Simulation summary

With r2SCAN+rVV10 with HSE06 band edges, we obtain for NaMgAs (001) on MgGeAs2 (001) a valence band discontinuity ΔE_v (positive if higher in NaMgAs) of -0.734 eV and a conduction band discontinuity ΔE_c (positive if higher in NaMgAs) of -0.491 eV.
With r2SCAN+rVV10 with HSE06 band edges, we obtain for MgCN2 (01-12) on SrCaSn (100) a valence band discontinuity ΔE_v (positive if higher in MgCN2) of -3.73 eV and a conduction band discontinuity ΔE_c (positive if higher in MgCN2) of 0.681 eV.
Calculations on F-43m CdSe(100) on P63mc CdS(10-10) with r2SCAN+rVV10 with HSE06 band edges yield a valence band discontinuity ΔE_v (positive if higher in CdSe) of 0.581 eV and a conduction band discontinuity ΔE_c (positive if higher in CdSe) of -0.220 eV.
Calculations on MgS (100) on monoclinic BiVO4 (010) with r2SCAN+rVV10 with HSE06 band edges yield a valence band discontinuity ΔE_v (positive if higher in MgS) of 1.75 eV and a conduction band discontinuity ΔE_c (positive if higher in MgS) of 2.45 eV.
With r2SCAN+rVV10 with HSE06 band edges, we obtain for KGa3 (112) on CuAlTe2 (001) a valence band discontinuity ΔE_v (positive if higher in KGa3) of 0.658 eV and a conduction band discontinuity ΔE_c (positive if higher in KGa3) of -0.934 eV.
Calculations on P63/mmc Li3As(10-11) on F-43m GaN(100), fit 2 with r2SCAN+rVV10 with HSE06 band edges yield a valence band discontinuity ΔE_v (positive if higher in Li3As) of 0.455 eV and a conduction band discontinuity ΔE_c (positive if higher in Li3As) of -1.47 eV.
Calculations on Bi2Te2Se (0001) on BaMg2Bi2 (0001) with r2SCAN+rVV10 with HSE06 band edges yield a valence band discontinuity ΔE_v (positive if higher in Bi2Te2Se) of -1.63 eV and a conduction band discontinuity ΔE_c (positive if higher in Bi2Te2Se) of -1.90 eV.
With r2SCAN+rVV10 with HSE06 band edges, we obtain for Sr3P4 (110) on tetragonal BaTiO3 (100) a valence band discontinuity ΔE_v (positive if higher in Sr3P4) of 2.80 eV and a conduction band discontinuity ΔE_c (positive if higher in Sr3P4) of 1.02 eV.
With r2SCAN+rVV10 with HSE06 band edges, we obtain for P4mm PbTiO3(100) on F-43m ScPtSb(100) a valence band discontinuity ΔE_v (positive if higher in PbTiO3) of -2.89 eV and a conduction band discontinuity ΔE_c (positive if higher in PbTiO3) of -0.809 eV.
Calculations on CaSe (100) on SiC (110) [F-43m] with r2SCAN+rVV10 with HSE06 band edges yield a valence band discontinuity ΔE_v (positive if higher in CaSe) of 0.129 eV and a conduction band discontinuity ΔE_c (positive if higher in CaSe) of 0.752 eV.
Calculations on SrH2 (011) on LaAsTe (101) with r2SCAN+rVV10 with HSE06 band edges yield a valence band discontinuity ΔE_v (positive if higher in SrH2) of -1.80 eV and a conduction band discontinuity ΔE_c (positive if higher in SrH2) of 1.95 eV.
With r2SCAN+rVV10 with HSE06 band edges, we obtain for AgScO2 (0001) on SiS2 (100) a valence band discontinuity ΔE_v (positive if higher in AgScO2) of 2.69 eV and a conduction band discontinuity ΔE_c (positive if higher in AgScO2) of 2.33 eV.
With r2SCAN+rVV10 with HSE06 band edges, we obtain for Cu3TaTe4 (100) on BaSnO3 (110), fit 3 a valence band discontinuity ΔE_v (positive if higher in Cu3TaTe4) of 2.71 eV and a conduction band discontinuity ΔE_c (positive if higher in Cu3TaTe4) of 1.76 eV.
Calculations on Pnma GeSe(100) on R-3m KErS2(10-14) with r2SCAN+rVV10 with HSE06 band edges (remark: 4f levels left out) yield a valence band discontinuity ΔE_v (positive if higher in GeSe) of 0.895 eV and a conduction band discontinuity ΔE_c (positive if higher in GeSe) of -0.972 eV.
With r2SCAN+rVV10 with HSE06 band edges, we obtain for P-3m1 SnS2(0001) on R-3 MgPSe3(0001) a valence band discontinuity ΔE_v (positive if higher in SnS2) of -0.651 eV and a conduction band discontinuity ΔE_c (positive if higher in SnS2) of -1.37 eV.
With r2SCAN+rVV10 with HSE06 band edges, we obtain for Mg4Ta2O9 (0001) on MgTe (10-10) a valence band discontinuity ΔE_v (positive if higher in Mg4Ta2O9) of -3.28 eV and a conduction band discontinuity ΔE_c (positive if higher in Mg4Ta2O9) of -0.504 eV.
With r2SCAN+rVV10 with HSE06 band edges, we obtain for Bi2GeO5 (110) on CdSiAs2 (110) a valence band discontinuity ΔE_v (positive if higher in Bi2GeO5) of -2.53 eV and a conduction band discontinuity ΔE_c (positive if higher in Bi2GeO5) of -0.449 eV.
With r2SCAN+rVV10 with HSE06 band edges, we obtain for Cs2TeBr6 (111) on TlI (001) a valence band discontinuity ΔE_v (positive if higher in Cs2TeBr6) of -0.982 eV and a conduction band discontinuity ΔE_c (positive if higher in Cs2TeBr6) of -0.795 eV.
Calculations on SiGe (110) on ZrGeTe4 (010) with r2SCAN+rVV10 with HSE06 band edges yield a valence band discontinuity ΔE_v (positive if higher in SiGe) of 0.203 eV and a conduction band discontinuity ΔE_c (positive if higher in SiGe) of 0.573 eV.
With r2SCAN+rVV10 with HSE06 band edges, we obtain for Fm-3m Xe(111) on R-3m Sb2Te2Se(0001) a valence band discontinuity ΔE_v (positive if higher in Xe) of -3.34 eV and a conduction band discontinuity ΔE_c (positive if higher in Xe) of 3.43 eV.
Calculations on Rb2Se (110) on CuInS2 (110) with r2SCAN+rVV10 with HSE06 band edges yield a valence band discontinuity ΔE_v (positive if higher in Rb2Se) of -0.638 eV and a conduction band discontinuity ΔE_c (positive if higher in Rb2Se) of 0.804 eV.
Calculations on GeS (100) on monoclinic Al2O3 (100) with r2SCAN+rVV10 with HSE06 band edges yield a valence band discontinuity ΔE_v (positive if higher in GeS) of 2.64 eV and a conduction band discontinuity ΔE_c (positive if higher in GeS) of -2.31 eV.
With r2SCAN+rVV10 with HSE06 band edges, we obtain for Al2TiO5 (010) on InSe (0001) [P63/mmc] a valence band discontinuity ΔE_v (positive if higher in Al2TiO5) of -3.44 eV and a conduction band discontinuity ΔE_c (positive if higher in Al2TiO5) of 0.163 eV.
With r2SCAN+rVV10 with HSE06 band edges, we obtain for P63/mmc BN(0001) on Fm-3m CrN(100) a valence band discontinuity ΔE_v (positive if higher in BN) of -2.26 eV and a conduction band discontinuity ΔE_c (positive if higher in BN) of 1.64 eV.